Relaxed structures from a DFT study of Ti on Ga's site at the Ga core of the 90° Shockley partial in GaAs (F-43m)

They can include metastable forms and reference structures, such as a clean host or a free molecule. Learned potentials proposed many of the starting structures, and made any amorphous part.

The defect in the dipole's cell (As288Ga287Ti, net moment 1 μB), relaxed in r2SCAN:
576
Lattice="19.6274 -19.6999 0.0151 21.968 19.6999 -0.0305 0 0 16.0337" pbc="T T T"
Ga 22.714 -15.992 0.009
As 15.68 -13.532 0.011
As 22.619 -13.536 0.006
Ga 18.002 -12.71 0.012
As 17.972 -10.251 0.009
As 10.984 -10.245 0.023
Ga 20.291 -9.433 0.006
As 20.33 -6.975 0.006
As 27.203 -6.991 -0.001
Ga 22.646 -6.151 0.002
Ga 29.506 -6.204 0.018
Ga 8.616 -6.069 0.021
Ga 15.715 -6.142 0.002
As 22.771 -3.691 0.001
As 29.563 -3.745 0.012
As 8.497 -3.598 0.024
Ga 3.8 -2.863 0.016
Ga 18.203 -2.87 0.001
Ga 25.089 -2.862 -0.007
As 18.537 -0.425 0
Ga 1.096 0.416 0.021
As 35.442 2.827 0.004
As 21.143 2.872 -0.005
Ga 16.634 3.738 -0.002
Ga 23.473 3.712 -0.007
Ga 37.755 3.711 -0.012
As 30.603 6.111 0.031
As 16.706 6.175 0.004
As 23.585 6.167 -0.003
Ga 19 6.985 -0.003
Ga 25.915 6.985 0.002
Ga 32.94 6.966 0.001
As 12.133 9.405 -0.014
As 19.021 9.432 0.002
As 25.954 9.447 -0.001
Ga 14.429 10.199 0.025
Ga 21.318 10.262 -0.006
Ga 28.281 10.28 0.012
As 21.279 12.718 -0.009
As 28.264 12.749 -0.004
Ga 16.687 13.46 -0.009
Ga 23.582 13.544 -0.011
As 23.465 15.999 -0.021
Ga 18.845 16.797 -0.02
As 3.436 -0.412 0.076
Ga 7.824 0.488 0.053
Ga 30.586 3.625 0.086
As 14.404 12.639 0.068
Ga 31.872 -3.018 0.215
Ga 13.875 0.589 0.25
As 32.428 -0.628 0.725
Ga 11.615 0.557 1.276
As 34.721 -0.617 1.742
As 12.316 -3.61 1.888
As 28.792 -0.474 1.948
Ga 24.329 0.429 1.932
As 10.958 2.898 1.885
Ga 8.701 7.009 1.944
As 16.978 -16.817 2.012
Ga 19.282 -15.985 2.016
As 19.169 -13.533 2.013
As 26.038 -13.491 1.991
Ga 14.473 -12.744 2.017
Ga 21.474 -12.713 2.01
As 14.471 -10.264 2.012
As 21.44 -10.259 2.007
As 28.306 -10.26 1.987
Ga 30.615 -9.513 2
Ga 9.821 -9.376 2.03
Ga 16.806 -9.435 2.016
Ga 23.741 -9.43 2.007
As 30.607 -7.085 2.007
As 16.85 -6.968 2.021
As 23.772 -6.979 2.005
As 9.843 -6.884 2.018
Ga 19.185 -6.153 2.013
Ga 26.077 -6.175 2
Ga 12.212 -6.075 1.973
As 5.004 -3.662 2.036
As 19.318 -3.692 2.018
As 26.17 -3.717 1.998
Ga 35.104 -3.037 2.008
Ga 21.651 -2.857 2.001
Ga 28.473 -2.932 2.012
Ga 14.725 -2.833 2.005
As 21.976 -0.408 1.984
Ga 17.493 0.407 2.028
Ga 39.266 0.431 1.972
As 4.225 2.876 1.999
As 17.715 2.864 2.002
As 24.638 2.876 1.986
Ga 34.154 3.577 2.009
Ga 20.018 3.697 2.002
Ga 27.009 3.675 1.997
Ga 6.471 3.774 1.972
Ga 13.202 3.796 1.962
As 27.09 6.145 2
As 34.101 6.078 1.996
As 13.264 6.219 1.997
As 20.127 6.152 2.002
Ga 15.568 6.972 2.008
Ga 22.435 6.988 2.002
Ga 29.437 6.953 2.041
As 15.578 9.409 2.024
As 22.473 9.446 2.001
As 29.467 9.441 2.015
Ga 17.867 10.234 2.007
Ga 24.787 10.275 2.001
As 17.829 12.682 2.007
As 24.763 12.735 1.996
Ga 20.114 13.52 1.996
Ga 27.082 13.578 2.003
As 19.999 15.974 1.984
Ga 22.278 16.815 1.982
As 21.95 19.272 1.985
Ga 32.891 -6.307 2.114
Ga 7.32 -2.786 2.057
As 15.203 -0.41 2.054
Ga 4.633 0.428 2.066
As 31.707 2.775 2.138
As 32.854 -3.875 2.239
As 7.014 -0.328 2.197
Ga 31.034 0.399 2.454
As 11.753 -0.376 3.625
Ga 11.209 -2.768 3.916
As 38.069 -0.431 3.914
Ga 27.647 0.408 3.903
Ga 35.688 0.415 3.88
Ga 9.854 3.791 3.916
As 9.845 6.225 3.936
As 20.433 -16.824 4.018
Ga 22.724 -15.993 4.023
As 15.676 -13.544 4.017
As 22.615 -13.543 4.014
Ga 17.999 -12.719 4.015
Ga 24.904 -12.714 4.011
As 10.983 -10.258 4.027
As 17.974 -10.261 4.015
As 24.864 -10.27 4.009
Ga 27.161 -9.48 3.997
Ga 13.314 -9.402 4.016
Ga 20.293 -9.441 4.012
As 20.333 -6.984 4.011
As 27.161 -7.046 4.004
As 13.344 -6.923 4.005
Ga 29.469 -6.337 4.01
Ga 22.645 -6.152 4.007
Ga 15.696 -6.119 4.028
Ga 8.678 -5.993 4.026
As 29.462 -3.92 4
As 36.233 -3.771 4.032
As 15.814 -3.654 4.049
As 22.767 -3.697 4.003
As 8.699 -3.486 4.023
Ga 3.771 -2.876 4.026
Ga 18.183 -2.852 4.025
Ga 25.079 -2.874 3.998
As 3.433 -0.421 4.019
As 25.349 -0.42 3.973
Ga 1.118 0.421 3.995
Ga 14.05 0.389 4.041
Ga 20.872 0.422 4.021
As 28.149 2.832 4.024
As 14.282 2.862 3.953
As 21.154 2.872 4.002
As 35.412 2.858 3.997
As 7.567 3.002 3.986
Ga 16.577 3.678 3.999
Ga 23.486 3.705 3.995
Ga 37.751 3.699 3.979
As 16.679 6.133 4.01
As 23.596 6.166 4
Ga 32.94 6.95 4.009
Ga 12.135 7.007 3.999
Ga 18.978 6.958 4.004
Ga 25.926 6.992 4.002
As 12.128 9.436 4.007
As 19.01 9.41 4.006
As 25.971 9.461 4.001
Ga 14.437 10.187 4.036
Ga 21.307 10.249 4.005
Ga 28.302 10.308 4.01
As 21.271 12.704 4
As 28.31 12.792 4
Ga 16.687 13.477 4.019
Ga 23.572 13.532 3.997
As 23.445 15.986 3.991
Ga 18.847 16.816 3.981
As 18.524 -0.407 4.072
Ga 30.568 3.616 4.133
As 30.596 6.102 4.073
As 14.421 12.617 4.078
Ga 31.67 -3.045 4.242
Ga 8.06 0.612 4.281
As 31.155 -0.639 4.77
Ga 10.302 0.592 5.316
As 28.853 -0.622 5.761
As 34.774 -0.481 5.928
Ga 39.244 0.418 5.928
As 10.937 2.915 5.898
As 16.955 -16.827 6.017
Ga 19.267 -15.998 6.021
As 19.159 -13.543 6.022
As 26.041 -13.503 6.023
Ga 14.511 -12.707 6.023
Ga 21.467 -12.723 6.02
As 21.433 -10.268 6.018
As 28.309 -10.265 5.999
As 14.491 -10.243 6.015
Ga 30.61 -9.49 6.028
Ga 9.819 -9.388 6.031
Ga 16.822 -9.428 6.019
Ga 23.733 -9.44 6.01
As 30.604 -7.059 6.037
As 16.866 -6.97 6.017
As 23.759 -6.992 6.013
As 9.83 -6.898 6.03
Ga 19.197 -6.154 6.016
Ga 26.063 -6.204 6.01
Ga 12.181 -6.06 6.015
As 26.132 -3.757 6.01
As 4.999 -3.697 6.015
As 19.333 -3.699 6.015
As 12.235 -3.574 6.016
Ga 28.429 -3.027 5.985
Ga 21.664 -2.862 6.012
Ga 35.076 -2.946 6.018
Ga 7.309 -2.811 6.011
As 21.99 -0.415 6.016
Ga 24.307 0.44 5.997
As 4.229 2.878 6.012
As 17.694 2.861 6.009
As 24.62 2.885 6.008
Ga 13.228 3.705 5.967
Ga 20.011 3.686 6.003
Ga 26.976 3.702 6.002
Ga 34.232 3.693 6.039
Ga 6.494 3.757 6.017
As 20.122 6.145 6.008
As 13.255 6.155 5.988
As 27.077 6.163 6.014
As 34.154 6.155 6.012
Ga 8.708 6.995 5.959
Ga 15.552 6.952 6.016
Ga 22.433 6.976 6.004
Ga 29.421 6.978 6.049
As 15.573 9.395 6.037
As 22.469 9.434 6.006
As 29.458 9.454 6.023
Ga 17.867 10.216 6.011
Ga 24.784 10.259 6.005
As 17.838 12.663 6.01
As 24.752 12.717 6
Ga 20.115 13.527 6.002
Ga 27.068 13.55 5.998
As 19.999 15.985 5.991
Ga 22.28 16.824 5.993
As 21.967 19.284 5.965
Ga 32.899 -6.295 6.092
Ga 14.649 -2.787 6.058
As 6.744 -0.401 6.088
Ga 4.464 0.415 6.053
Ga 17.324 0.416 6.069
As 32.866 -3.861 6.173
As 14.93 -0.336 6.193
As 31.906 2.826 6.152
Ga 32.548 0.443 6.461
As 10.195 -0.391 7.631
Ga 10.816 -2.777 7.917
As 25.51 -0.419 7.937
Ga 27.901 0.42 7.897
Ga 35.926 0.391 7.883
Ga 9.87 3.765 7.919
As 20.426 -16.826 8.026
Ga 22.717 -15.996 8.024
As 15.681 -13.536 8.03
As 22.621 -13.539 8.022
Ga 18.002 -12.713 8.029
Ga 24.902 -12.676 8.013
As 17.974 -10.254 8.027
As 10.982 -10.248 8.041
As 24.878 -10.234 8.014
Ga 13.318 -9.417 8.019
Ga 20.293 -9.435 8.023
Ga 27.183 -9.44 8.003
As 20.333 -6.977 8.024
As 27.204 -6.992 8.015
As 13.361 -6.945 7.998
Ga 22.648 -6.15 8.019
Ga 29.507 -6.204 8.034
Ga 8.599 -6.113 8.037
Ga 15.71 -6.141 8.02
As 36.223 -3.798 8.005
As 8.502 -3.658 8.036
As 15.839 -3.686 8.014
As 22.777 -3.691 8.017
As 29.563 -3.746 8.029
Ga 3.809 -2.865 8.032
Ga 18.199 -2.869 8.017
Ga 25.093 -2.862 8.009
As 18.535 -0.424 8.016
As 38.22 -0.438 7.966
Ga 1.098 0.415 8.036
Ga 20.855 0.422 8
As 35.441 2.827 8.021
As 7.625 2.879 7.995
As 21.141 2.871 8.012
As 28.185 2.86 7.983
As 14.357 2.994 8.005
Ga 16.639 3.746 8.015
Ga 23.471 3.709 8.01
Ga 37.754 3.708 8.006
As 30.602 6.11 8.048
As 9.839 6.2 7.958
As 16.709 6.181 8.021
As 23.582 6.164 8.014
Ga 12.137 6.973 7.99
Ga 19.002 6.988 8.014
Ga 25.911 6.979 8.019
Ga 32.939 6.964 8.018
As 12.133 9.405 8.002
As 19.023 9.435 8.019
As 25.948 9.44 8.016
Ga 14.428 10.199 8.041
Ga 21.319 10.263 8.011
Ga 28.274 10.265 8.029
As 21.28 12.718 8.007
As 28.248 12.729 8.013
Ga 16.686 13.46 8.007
Ga 23.583 13.544 8.005
As 23.471 15.999 7.995
Ga 18.843 16.797 7.997
As 3.438 -0.416 8.09
Ga 7.904 0.397 8.066
Ga 30.585 3.624 8.103
As 14.403 12.639 8.084
Ga 31.872 -3.018 8.232
Ga 13.888 0.61 8.285
As 32.427 -0.627 8.742
Ga 11.642 0.602 9.318
As 34.72 -0.618 9.759
As 12.246 -3.568 9.873
Ga 24.33 0.429 9.948
As 10.966 2.926 9.906
As 16.978 -16.818 10.029
Ga 19.282 -15.986 10.031
As 19.169 -13.534 10.029
As 26.041 -13.501 10
Ga 14.473 -12.746 10.033
Ga 21.475 -12.714 10.024
As 14.472 -10.266 10.027
As 21.442 -10.26 10.024
As 28.306 -10.26 10.003
Ga 30.616 -9.513 10.016
Ga 9.819 -9.382 10.05
Ga 16.807 -9.436 10.031
Ga 23.742 -9.43 10.021
As 30.606 -7.085 10.024
As 16.851 -6.97 10.034
As 23.773 -6.979 10.021
As 9.831 -6.891 10.039
Ga 19.187 -6.154 10.027
Ga 26.078 -6.175 10.017
Ga 12.184 -6.051 9.967
As 5.023 -3.667 10.045
As 19.324 -3.694 10.027
As 26.172 -3.717 10.015
Ga 35.103 -3.037 10.025
Ga 21.656 -2.856 10.015
Ga 28.474 -2.932 10.03
Ga 14.694 -2.812 9.998
As 28.792 -0.474 9.965
As 21.977 -0.408 9.999
Ga 17.502 0.408 10.048
Ga 39.266 0.43 9.988
As 4.231 2.873 10.012
As 17.716 2.866 10.019
As 24.638 2.876 10.003
Ga 34.153 3.577 10.026
Ga 20.018 3.698 10.019
Ga 27.009 3.674 10.014
Ga 6.483 3.759 9.968
Ga 13.209 3.814 9.983
As 27.089 6.143 10.018
As 34.1 6.078 10.014
As 13.269 6.233 10.016
As 20.128 6.153 10.019
Ga 8.701 7.009 9.957
Ga 15.573 6.979 10.025
Ga 22.435 6.988 10.019
As 15.58 9.415 10.041
As 22.472 9.446 10.018
As 29.464 9.438 10.033
Ga 17.869 10.237 10.024
Ga 24.787 10.274 10.019
As 17.831 12.685 10.024
As 24.762 12.734 10.013
Ga 20.115 13.522 10.013
Ga 27.08 13.573 10.021
As 19.999 15.975 10
Ga 22.277 16.815 9.995
As 21.95 19.272 10
Ga 32.891 -6.307 10.131
Ga 7.349 -2.793 10.088
As 15.211 -0.401 10.077
Ga 4.636 0.425 10.076
Ga 29.437 6.95 10.059
As 7.017 -0.339 10.207
As 31.707 2.775 10.155
As 32.853 -3.875 10.256
Ga 31.034 0.399 10.471
As 11.748 -0.358 11.658
Ga 11.209 -2.751 11.943
As 38.07 -0.431 11.931
Ga 27.647 0.408 11.92
Ga 35.688 0.416 11.897
Ga 9.851 3.803 11.93
As 20.432 -16.824 12.033
Ga 22.723 -15.992 12.033
As 15.676 -13.544 12.033
As 22.615 -13.542 12.029
Ga 18 -12.719 12.031
Ga 24.904 -12.714 12.017
As 10.984 -10.255 12.047
As 17.975 -10.261 12.03
As 24.864 -10.27 12.022
Ga 27.162 -9.48 12.013
Ga 13.312 -9.392 12.021
Ga 20.293 -9.441 12.027
As 20.334 -6.984 12.027
As 27.161 -7.046 12.022
As 13.339 -6.908 11.997
Ga 29.469 -6.337 12.028
Ga 22.645 -6.152 12.023
Ga 15.696 -6.115 12.035
As 29.462 -3.921 12.018
As 36.233 -3.771 12.048
As 15.817 -3.652 12.03
As 22.767 -3.697 12.019
Ga 3.772 -2.876 12.031
Ga 18.187 -2.851 12.026
Ga 25.08 -2.874 12.014
As 3.433 -0.421 12.029
As 25.349 -0.42 11.989
Ga 1.118 0.422 12.01
Ga 20.878 0.422 12.037
As 28.149 2.832 12.042
As 14.284 2.866 11.971
As 21.156 2.873 12.019
As 35.413 2.858 12.014
As 7.561 3.014 11.999
Ga 16.579 3.68 12.017
Ga 23.487 3.706 12.012
Ga 37.752 3.699 11.995
As 16.68 6.135 12.027
As 9.843 6.234 11.954
As 23.597 6.167 12.017
Ga 12.136 7.011 12.017
Ga 18.979 6.959 12.022
Ga 25.927 6.993 12.019
Ga 32.941 6.952 12.028
As 12.129 9.439 12.025
As 19.011 9.411 12.023
As 25.972 9.462 12.019
Ga 21.308 10.25 12.022
Ga 28.303 10.309 12.029
As 21.271 12.705 12.017
As 28.31 12.793 12.019
Ga 16.687 13.478 12.036
Ga 23.573 13.532 12.014
As 23.446 15.986 12.001
Ga 18.847 16.816 11.997
Ga 8.679 -5.989 12.051
As 8.701 -3.482 12.062
As 18.532 -0.407 12.089
Ga 14.051 0.393 12.063
As 30.597 6.103 12.091
Ga 14.438 10.189 12.054
As 14.422 12.619 12.095
Ga 30.569 3.617 12.15
Ga 31.67 -3.045 12.26
Ga 8.035 0.622 12.284
As 31.154 -0.639 12.788
Ga 10.27 0.626 13.312
As 28.853 -0.622 13.778
As 34.774 -0.481 13.945
Ga 39.245 0.419 13.945
As 10.935 2.93 13.914
As 16.955 -16.826 14.033
Ga 19.268 -15.996 14.036
As 19.159 -13.541 14.039
As 26.036 -13.487 14.036
Ga 14.51 -12.702 14.037
Ga 21.467 -12.722 14.035
As 21.432 -10.267 14.035
As 28.309 -10.262 14.018
As 14.489 -10.236 14.024
Ga 30.61 -9.488 14.046
Ga 16.821 -9.425 14.032
Ga 23.733 -9.441 14.026
As 16.864 -6.967 14.028
As 23.758 -6.992 14.029
Ga 19.195 -6.152 14.03
Ga 26.063 -6.204 14.027
Ga 12.2 -6.054 14.019
As 26.131 -3.757 14.027
As 4.98 -3.692 14.027
As 19.329 -3.697 14.025
As 12.296 -3.572 14.016
Ga 28.428 -3.027 14.002
Ga 21.661 -2.862 14.026
Ga 35.077 -2.946 14.035
Ga 7.284 -2.807 14.043
Ga 14.686 -2.799 14.049
As 21.991 -0.415 14.034
Ga 24.308 0.441 14.014
As 4.22 2.882 14.026
As 17.696 2.862 14.026
As 24.622 2.886 14.025
Ga 13.23 3.707 13.983
Ga 20.013 3.687 14.02
Ga 26.977 3.704 14.019
Ga 6.475 3.779 14.019
As 20.123 6.146 14.025
As 13.255 6.157 14.006
As 27.079 6.165 14.031
As 34.155 6.156 14.03
Ga 8.707 6.999 13.978
Ga 15.553 6.953 14.033
Ga 22.434 6.977 14.021
As 22.47 9.435 14.024
As 29.462 9.46 14.041
Ga 17.867 10.217 14.028
Ga 24.785 10.261 14.023
As 17.838 12.663 14.027
As 24.754 12.719 14.018
Ga 20.115 13.527 14.019
Ga 27.07 13.556 14.016
As 20.001 15.985 14.006
Ga 22.282 16.825 14.006
As 21.968 19.285 13.981
Ga 9.822 -9.377 14.051
As 30.604 -7.058 14.055
As 9.841 -6.884 14.051
Ga 32.899 -6.295 14.109
As 6.731 -0.39 14.1
Ga 4.452 0.419 14.068
Ga 17.332 0.417 14.085
Ga 34.233 3.694 14.056
Ga 29.422 6.982 14.067
As 15.573 9.395 14.054
As 32.866 -3.86 14.19
As 14.944 -0.345 14.203
As 31.907 2.826 14.17
Ga 32.549 0.444 14.478
As 10.067 -0.355 15.622
Ga 27.901 0.421 15.914
Ga 35.927 0.391 15.9
Ga 9.869 3.767 15.938
As 20.424 -16.825 16.043
Ga 24.899 -12.673 16.032
As 24.877 -10.231 16.032
Ga 13.321 -9.416 16.033
Ga 27.183 -9.439 16.021
As 13.367 -6.947 16.012
As 36.225 -3.798 16.022
As 15.85 -3.688 16.03
Ti 10.884 -2.69 15.962
As 25.51 -0.419 15.955
As 38.221 -0.438 15.982
Ga 20.856 0.423 16.017
As 7.599 2.938 16.012
As 28.186 2.86 16
As 14.351 2.977 16.019
As 9.839 6.202 15.978
Ga 12.137 6.974 16.008
